Computed values

[MGGAC] KRbMg3GeP4 in P2, #3, +2.4% strain along [001], no Poisson relaxation: calculated minimum direct band gap = 2.105 eV
[hybrid DFT (HSE06)] W8NbMo in P-1, -1.5% biaxial strain in the (001) plane: strain energy E_s = 12.78 meV atom⁻¹, direction-averaged in-plane stress σ_ip (positive for tension) = -8.435 GPa